DFT results

[r2SCAN+rVV10] polar orthorhombic (Pca21) Hf0.5Zr0.5O2 with Gd on 6.25% of the cation sites and Ta on 6.25% of the cation sites, stress-free, one quasi-random Hf14Zr14Gd2Ta2O64 cell, lowest unconstrained path found for polarization reversal in 32 formula units (remark: 4f levels left out): volume per cation site at the transition state = 33.87 Å³, calculated energy band gap (at the transition state) = 4.4 eV